{"formula": "gas-phase dissociative ionization e⁻ + Ni(OH)(dmamp) → Ni(dmamp)⁺ + OH + 2 e⁻", "case": "dmamp: 1-dimethylamino-2-methyl-2-propoxo", "xc": "PBE0-D3(BJ)//ωB97X-D3(BJ)", "remark": "not checked against measurements", "thermochemical threshold energy at 0 K [eV]": 10.34}
{"formula": "Si–N bond-breaking reaction between HF₂⁻ and a cluster mimicking silicon nitride (Si(OH)₃-NHSiH₃) under aqueous conditions", "case": "1 M etchant, no further explicit water, associative path", "xc": "ωB97M-V/C-PCM//B3LYP-D4", "remark": "this method missed its lab check; with so few waters the separated reactants lie too high, so the etchant seems too reactive", "Gibbs energy of the reactant complex relative to the separated reactants (25 °C) [kJ/mol]": -4.4, "Gibbs energy of the first transition state relative to the separated reactants (Si-F forms, 25 °C) [kJ/mol]": 27.1, "Gibbs energy of the first intermediate relative to the separated reactants (adduct, 25 °C) [kJ/mol]": 9.1, "Gibbs energy of the second transition state relative to the separated reactants (H transfer, 25 °C) [kJ/mol]": 44.2, "Gibbs energy of the second intermediate relative to the separated reactants (adduct, 25 °C) [kJ/mol]": 8.5, "Gibbs energy of the third transition state relative to the separated reactants (Si-N breaks, 25 °C) [kJ/mol]": 8.9}
{"formula": "Hf₀.₅Zr₀.₅O₂ with the monoclinic P21/c structure, Ba acceptors on 3.12% of the cation sublattice, O-site vacancies (1.56%) providing charge compensation", "case": "epitaxially strained to the (001) plane of the polar phase at 0% biaxial strain, in its own lowest-energy orientation, single Zr₁₆Hf₁₅BaO₆₃ SQS", "xc": "r2SCAN+rVV10", "remark": "not checked against measurements", "energy relative to the polar Pca21 film [meV per formula unit]": -19.4}
{"formula": "reaction AlCpI2* → AlI2* + (Cp)* on Al/Cu-terminated η2-CuAl(001) (axes b < c < a)", "xc": "rev-vdW-DF2", "remark": "this method missed its lab check; an adsorbate's ring lies on the surface, and has nearly left its metal", "activation barrier from the adsorbed reactant [eV]": 0.96}
{"formula": "loss of one Cl atom from adsorbed MoCl₄ to the Mo(321) surface, leaving MoCl₃* and Cl*, at a NH precoverage of 12.6 per nm²", "case": "periodic surface cell of 1.11 square nanometres", "xc": "harmonic transition-state theory on optB88-vdW//rev-vdW-DF2", "remark": "the same calculation in rev-vdW-DF2 missed its lab check on clean surfaces' barriers; any barrier to entering the layer is left out; may be too fast, as any rise to the separated fragments isn't counted", "log10 of the reaction probability per collision from the gas (300 °C, if the layer doesn't block it)": 0.0}
{"formula": "NiAl-on-NiAl(100) thermal ALD (Al termination, (TMEDA)NiCl₂ first, AlH(CH₃)₂ second)", "case": "doses: 10 Pa for 2 s then 100 Pa for 10 s, with 5 s purges, tmeda: tetramethylethylenediamine", "xc": "a mean-field microkinetic model on optB88-vdW//rev-vdW-DF2 (worse than guessing on published processes)", "remark": "this model missed its lab check; growth from the precursor alone may be false; the precursor already loosens a ligand as it lands; the model has no sink for the precursor's carbon, so any that stays limits growth; saturation is unsure, as dense layers rebuild the surface; the cycles deposit an excess of the co-reactant's metal, with solid C favoured; the co-reactant alone keeps depositing its own metal; the precursor alone deposits more if its residues can form a compound", "net Al growth per cycle (400 °C) [atoms/nm²]": 350000, "net Ni growth per cycle (400 °C) [atoms/nm²]": 0.040}
{"formula": "a-Hf₂Si₂O₅N₂", "case": "reaction Si-N + H2 → Si-H + H-N of one molecule with one Si-N bond, one reaction site chosen for its low-lying saddle point, scissile bond 1.71 Å, target Si with a first shell of 2 O and 2 N, leaving N with 1 Si and 3 Hf at 84°, 123° and 134° to the scissile bond", "xc": "rev-vdW-DF2 on r2SCAN+rVV10 geometries", "remark": "the same calculation in r2SCAN+rVV10 missed its lab check on reaction energies; a learned potential made the glass; other bonds change too; the search is unsure in glasses with a metal; the attacked bond doesn't fully break", "reaction energy (from the free gas and the empty glass, negative if favourable) [eV]": 1.11}
{"formula": "a regular Si-Si bond near the interface of Si4O5N2 on Si(001)", "case": "1.0 Å into the Si from interface 1, at a site bonded to 1 O + 3 Si", "xc": "hybrid DFT (HSE06)", "remark": "one site in one model", "shortest distance across the site, Si-Si (charge state 0) [Å]": 2.51}
{"formula": "wurtzite ZnO", "sg": "P63mc", "case": "vanadium (V, which isn't a vacancy) on Zn's site, net spin 1 μB at charge +2 and 2 μB at charge +1", "xc": "r2SCAN + one-dimensional multiphonon theory with HSE06 coupling", "remark": "other routes probably dominate; such values missed their lab check badly, and real capture can be far faster", "direct multiphonon capture cross-section at 300 K (hole capture at charge +1) [cm²]": 1.1e-20}
{"formula": "WSi2", "sg": "I4/mmm", "case": "Si vacancy", "xc": "DFT (r2SCAN)", "remark": "this method missed its lab check on diffusion in compounds; may not be converged with the cell's size", "activation energy of diffusion, formation plus migration (in the basal plane, stoichiometric crystal at 300 °C) [eV]": 2.68, "activation energy of diffusion, formation plus migration (along c, stoichiometric crystal at 300 °C) [eV]": 3.30}
{"formula": "pre-reactive complex in the gas-phase reaction of HfF₄ with CH₃C(O)OH forming Hf(CH₃C(O)O)F₃ and HF", "case": "singlet spin state", "xc": "ωB97X-D3(BJ)", "Hf-F distance (bond that the reaction breaks) [Å]": 1.99, "Hf-F Mayer bond order (bond that the reaction breaks)": 0.73, "H-O distance (bond that the reaction breaks) [Å]": 1.00, "H-O Mayer bond order (bond that the reaction breaks)": 0.88, "Hf-O distance (bond that the reaction forms) [Å]": 2.27, "Hf-O Mayer bond order (bond that the reaction forms)": 0.36}
{"formula": "interstitial Nb impurity in hydrogenated silicon nitride dielectric (amorphous SiN:H, [H] = 20 at.%)", "case": "total cell charge 0, mean over cells of the lowest-energy site", "xc": "DFT (r2SCAN)", "remark": "the glass is a bond-switching model", "Bader charge of Nb [e]": 1.84, "net spin moment [μB]": 1}
{"formula": "Ga vacancy near the interface of SiO₂ on polar Al₀.₂₅Ga₀.₇₅N", "case": "5.8 Å into the Al0.25Ga0.75N from interface 1, the metal face, (0001), of Al0.25Ga0.75N against SiO2, at a site bonded to 4 N, Fermi level at the VBM of Al0.25Ga0.75N, against α-Ga", "xc": "HISS", "remark": "one site in one model; the defect moves or rebonds away from this site; not converged with the cell's size; a hybrid's energy for a metal is a doubtful reference; not checked against measurements", "formation energy (charge +2) [eV]": 5.32}
{"formula": "α-quartz germanium oxide", "case": "(F(O)–Y(Ge)) defect complex, charge -2, atom: O with 1 Ge at 1.70 Å and 1 Y at 2.12 Å, 2.1 Å from the defect", "xc": "r2SCAN ΔSCF", "remark": "such values missed their lab check", "core-level O 1s binding-energy shift (relative to the perfect crystal) [eV]": -2.76, "initial-state part of the O 1s shift (relative to the perfect crystal) [eV]": -2.62, "final-state (screening) part of the O 1s shift (relative to the perfect crystal) [eV]": -0.14}
{"formula": "AlI₃ adsorbed on the PF₃-precovered (2.9 nm⁻²), Al/Ir-terminated IrAl(110) surface", "case": "periodic surface cell of 1.02 square nanometres", "xc": "r2SCAN+rVV10//rev-vdW-DF2", "remark": "the same calculation in rev-vdW-DF2 missed its lab check on clean surfaces; an adsorbed state may be short-lived", "adsorption energy (negative if bound) [eV]": -3.20}
{"formula": "a shorted capacitor of monoclinic (P21/c) ZrO2 (001) between O-ended IrO2(100) electrodes", "case": "8 cation planes thick, clamped to the polar phase's lattice, twofold axis a along the polar phase's long axis, rutile IrO2 strained to fit the film, single domain", "xc": "PBEsol with a finer k-mesh on r2SCAN+rVV10 geometries", "remark": "the same calculation in HSE06 missed its lab check; an electrode reconstructed", "electron barrier (mean of both interfaces) [eV]": 1.67, "hole barrier (mean of both interfaces) [eV]": 1.96}